## PuCu2Si2 [#139]
r²SCAN results
bulk modulus: 120 GPa